DFT results

With r²SCAN, we obtain for the (11-2) surface of Sc6CP2Se3 (C2/m) (ending in Sc over Sc4CP2Se3) a mean in-plane tensile surface stress of 1.6 N/m.